Computed values

According to transition-state theory on PBEsol, a single Zr adatom at a square-microfacet (A-type) step on the Hf(0001) surface (remark: the same calculation in r2SCAN+rVV10 missed its lab check on barriers; the prefactor is assumed, and may be tenfold off) has a hopping rate per path for step descent at 25 °C of 1.4e-17 s⁻¹, a hopping rate per path for step descent at 100 °C of 1.1e-11 s⁻¹, a hopping rate per path for step descent at 250 °C of 6e-05 s⁻¹ and a hopping rate per path for step descent at 400 °C of 0.32 s⁻¹. At the r²SCAN+rVV10 level, the etch step (*O)HfF3 + H2O(g) → *OH + HfF3(OH)(g) (H2O breaking the last Hf-O back bond; once the site has reacted with 2 HF; Hf in place of the reacting Si atom; the site also has a dative bond to *OH) on OH-terminated SiO₂(101) (α-cristobalite, single silanols, 4.9 OH nm⁻²) (1.63 nm² cell) (remark: this method missed its lab check on barriers; a higher saddle may lie on the way; a lower path may exist; the products lie above the transition state; the reference surface relaxed to a lower form; the saddle covers only part of the step) shows an Ea (from the adsorbed state) of 1.14 eV, a TS energy relative to isolated reactants of 0.22 eV and an overall energy barrier (largest increase from any state to a subsequent one, including desorption) of 2.40 eV. According to r²SCAN+rVV10, SiH3(NMe2) adsorbed on bare monoclinic ZrO2(001) (coverage 0.93 per nm², intact) (remark: not checked against measurements; the surface is metastable, as it has a lower form; at best metastable, as a reacted form is lower in r2SCAN+rVV10) has an adsorbate binding energy Eb (more negative = stronger binding) of -2.14 eV. At the RPBE//rev-vdW-DF2 level, the dissociation of adsorbed CHCHCCCHCHCC into adsorbed CCHCCCHCHCC and H on Rh(100) shows a reaction barrier measured from the adsorbed reactant of 0.74 eV. According to RPBE//r²SCAN+rVV10, a neutral P atom on C's site in (110) diamond surface with H coverage (1.07 nm² cell) (remark: r2SCAN+rVV10 missed its lab check; a carrier lies partly on the slab's underside; its electronic state is in doubt) has an energy change on moving the solute from the fifth atomic layer to the top atomic layer (negative if favourable) of -1.86 eV, a segregation energy from the fifth to the second atomic layer (negative if favorable) of -0.49 eV, a third-atomic-layer segregation energy referenced to the fifth atomic layer (negative if exothermic) of -0.13 eV, an energy of the substituent in layer 4 relative to layer 5 (negative if favourable) of -0.03 eV and a segregation energy from the fifth atomic layer to the top atomic layer, with that site's H gone to the gas as ½ H2 (negative if favourable) of -3.36 eV. At the r²SCAN-D4//ωB97X-D3(BJ) level, the gas-phase ion-pair formation e⁻ + Mo(acac)3 → Mo(acac)2⁺ + acac⁻ + e⁻ (acac: acetylacetonato) (remark: not checked against measurements) shows a thermochemical threshold Eth(0 K) of 7.20 eV. According to HSE06, interstitial H near the interface of GeO2 on Ge(110) (0.9 Å into the amorphous GeO2 from interface 2, bonded to 1 O at charge +1, bonded to 1 O at charge -1) (remark: one site in one model; one charge is only metastable; the H stays a proton, with its electrons on the stack's own atoms; this method missed its lab check; includes rebonding) has a vertical charge transition level above the Ge VBM (charge 0 → +1) of 0.22 eV, a relaxation energy after the vertical transition from charge 0 to +1 of 0.57 eV and a configuration coordinate displacement ΔQ for the +1/0 transition of 5.7 amu^½ Å. According to r²SCAN, cleavage along a (101̄0) plane doped with Y at Ga sites in gallium nitride (GaN) in P6₃mc (wurtzite structure, 1.51 Y per nm² or 1 per 4 primitive cells of the plane, neutral cell, cut between atomic planes 1.84 Å apart, with Ga and N outermost on both sides, with Y in the crystal before cleaving) has a Bader charge on Y of 2.00 e, a closest Y-N contact of 2.183 angstrom and an elongation along the sheet normal of 0.11 angstrom.